Computed values

* Co2RhTa (P4/mmm), +1.5% isotropic strain within the (100) plane: PET-OMat-S (machine-learned potential) lowest q = 0 optical phonon frequency ν_opt (minus sign if imaginary) 123.0 cm^-1
* MoS4Se4W3 (P3m1), -1.2% [1-100] uniaxial strain: GFN1-xTB (tight binding) (remark: doubtful) electron effective mass 0.95 m_0
* ScBi2AlO6 (R3), on the lattice of ScBi2FeO6: DFT (PBE) theoretical energy gap 2.93 eV
* Al8TaTi3 (Imm2): DFT (PBE) (remark: doubtful: it includes the strain energy of another functional's geometry) formation energy -0.39 eV per atom
* Sn3GeSi2N8 (C2), +0.8% uniaxial strain along [010]: WC theoretical minimum direct energy gap 0.941 eV
* GeO6Si2 (C2), +0.8% isotropic strain within the (001) plane: rigid-ion Morse (force field) E_strain 0.409 meV atom⁻¹, average in-plane stress (σxx + σyy)/2 (tensile > 0) 0.585 GPa
* MoSiW (P3m1): revTPSS (remark: doubtful: it includes the strain energy of another functional's geometry) formation energy 0.14 eV per atom
* Li2Se2Ta (P-4m2): DFT-LDA D(E) averaged from about 0.2 eV below to about 0.2 eV above EF 0.768 states/eV per atom
* O6SnSr2Zr (Amm2), at 2 GPa: RPBE volume 14.4 Å³/atom
* GeN4OSeSi3 (P1), -1.5% isotropic strain within the (100) plane: DFT (r2SCAN) longest Se–X distance (X = first-shell neighbor) 2.264 Å, out-of-plane strain ε⊥ for the (100) orientation 0.518 %
* Co2Fe2Mn (Fmmm), +1.5% isotropic strain within the (001) plane: DFT (PBEsol) volume 11.1 Å³/atom
* CSnTi2 MAX phase, +1.6% biaxial strain in (0001), no Poisson relaxation: DFT (PBE) D(E) averaged from about 0.2 eV below to about 0.2 eV above EF 0.468 states/eV per atom